{"compound": "GaBe2Ni4Mn", "space_group": "P4/mmm, tetragonal", "method": "r²SCAN", "magnetic moment [μ_B/atom]": 0.65}
{"compound": "BiNbO4", "space_group": "Cc", "method": "r²SCAN", "bulk modulus [GPa]": 44}